{"compound": "Si4O5N2/Si(001) interface with a nearby oxygen vacancy", "system": "4.7 Å into the amorphous Si4O5N2 from interface 1, total charge 0, reaction: among the atoms of Si-Si + HF, a step that breaks F-H and forms Si-H and Si-F", "method": "HSE06", "remark": "one path at one site in one model; a more direct path may be much lower; the products have a lower arrangement; not checked against measurements", "Ea,rev [eV]": 4.10}